First-principles data

Q: What does PET-MAD-S 1.6 (machine-learned potential) give for ordered CuAl₀.₅In₀.₅W₂O₈ [C2]?
A: The Hill shear modulus is 51.68 GPa, the E_VRH is 136.8 GPa, the maximum zone-centre vibrational frequency of the computational cell is 856.2 cm⁻¹, the mixing enthalpy with respect to C2/c CuInW₂O₈ and C2/c CuAlW₂O₈ is 11.95 meV/atom, the Hill-averaged Poisson ratio is 0.324 and the longitudinal sound speed in the polycrystalline material is 5.021 km/s.

Q: What does PET-MAD-S 1.6 (machine-learned potential) give for Pd [Fm3̄m]?
A: The Hill shear modulus is 39.28 GPa, the E_VRH is 109.6 GPa, the C11 is 199.1 GPa, the C12 is 161.7 GPa, the C44 is 64.26 GPa and the Hill-averaged Poisson ratio is 0.395.
As measured, it has a shear modulus of 43.6 GPa (fcc, 298 K, annealed), a Young's modulus of 124 GPa (fcc), a C11 of 227.1 GPa (single crystal, 300 K), a C12 of 177.1 GPa (single crystal, 293 K, ultrasonic), a C44 of 71.6 GPa (single crystal, 298 K) and a Poisson's ratio of 0.39 (fcc, 298 K, annealed).

Task: estimate the PET-OMat-S (machine-learned potential) result for CrV₂Cs₃F₁₂ [Amm2].
Answer: Hill shear modulus 15.44 GPa, E_VRH 39.03 GPa, maximum zone-centre vibrational frequency of the computational cell 582.5 cm⁻¹, mixing enthalpy with respect to P6̄2m CsVF₄ and P6̄2m CsCrF₄ 0.356 meV/atom, Hill-averaged Poisson ratio 0.264 and longitudinal sound speed in the polycrystalline material 3.544 km/s

Q: What does GFN1-xTB (tight binding) give for zinc-blende GeC [F4̄3m]?
A: The Hill shear modulus is 108.5 GPa, the E_VRH is 265.1 GPa, the C11 is 265.8 GPa, the C12 is 105.2 GPa, the C44 is 132.7 GPa and the Hill-averaged Poisson ratio is 0.222.

Q: What does GFN1-xTB (tight binding) give for Al6As5P [P31m]?
A: The Hill shear modulus is 29.71 GPa, the E_VRH is 77.76 GPa, the maximum zone-centre vibrational frequency of the computational cell is 400.3 cm⁻¹ and the mixing enthalpy with respect to P63mc AlP and P63mc AlAs is -15.20 meV/atom.

Q: What does MACE-MPA-0+D3(BJ) (machine-learned potential) give for BaSrZrTiO6 [F-43m]?
A: The Hill shear modulus is 94.11 GPa, the E_VRH is 237.1 GPa, the maximum zone-centre vibrational frequency of the computational cell is 796.0 cm⁻¹, the Hill-averaged Poisson ratio is 0.260, the longitudinal sound speed in the polycrystalline material is 7.183 km/s and the polycrystalline shear wave velocity is 4.092 km/s.

Q: What does PBEsol give for ordered Zn₀.₇₅Cd₀.₂₅S [P4̄3m]?
A: The Hill shear modulus is 28.40 GPa, the E_VRH is 75.62 GPa, the mixing enthalpy with respect to F4̄3m CdS and F4̄3m ZnS is 15.15 meV/atom, the Hill-averaged Poisson ratio is 0.331, the longitudinal sound speed in the polycrystalline material is 5.040 km/s and the polycrystalline shear wave velocity is 2.531 km/s.

Task: estimate the MACE-MPA-0 (machine-learned potential) result for EuGdO₂ [R3m].
Answer: Hill shear modulus 33.96 GPa, E_VRH 88.49 GPa, C11 118.0 GPa, C12 52.96 GPa, C13 49.28 GPa and C33 135.0 GPa

Q: What does PBE give for SiGeN₂O [P2₁]?
A: The Hill shear modulus is 74.67 GPa, the E_VRH is 178.7 GPa, the mixing enthalpy with respect to Cmc21 Si₂N₂O and Cmc21 Ge₂N₂O is 3.450 meV/atom, the Hill-averaged Poisson ratio is 0.197, the longitudinal sound speed in the polycrystalline material is 7.364 km/s and the polycrystalline shear wave velocity is 4.525 km/s.

Task: estimate the PBE result for ordered Al₀.₂₅In₀.₇₅Sb₀.₅As₀.₅ [Cmm2] (remark: doubtful).
Answer: Hill shear modulus 22.92 GPa, E_VRH 58.72 GPa, Hill-averaged Poisson ratio 0.281, Vickers hardness predicted by an empirical model 3.461 GPa, longitudinal sound speed in the polycrystalline material 3.865 km/s and polycrystalline shear wave velocity 2.134 km/s

Q: What does PBEsol give for Ca2AuN [Cmcm]?
A: The Hill shear modulus is 35.29 GPa, the E_VRH is 89.89 GPa, the Hill-averaged Poisson ratio is 0.274, the longitudinal sound speed in the polycrystalline material is 4.233 km/s, the polycrystalline shear wave velocity is 2.363 km/s and the ΘD (elastic) is 292.9 K.

Q: What does PET-MAD-S 1.6 (machine-learned potential) give for AlInB4N6 [Cm]?
A: The Hill shear modulus is 108.9 GPa, the E_VRH is 262.4 GPa and the maximum zone-centre vibrational frequency of the computational cell is 1472 cm⁻¹.